Computed values

1. NpAsTe (space group P4/nmm): HSE06 calculated band gap 0.0 eV
2. Sc-Ni-Sn compound ScNiSn (space group F-43m), (110)-oriented surface, t_film = 4.3 Å: r²SCAN calculated band gap 0.0 eV
3. potassium rhodium phosphide (KRh2P2) (space group I4/mmm), (101)-oriented surface, t_film = 3.7 Å: PBEsol+DMFT calculated band gap 0.0 eV
4. Ga4BAs4Sb (space group R3m), (11-20)-oriented surface, t_film = 3.9 Å: HISS calculated band gap 2.3 eV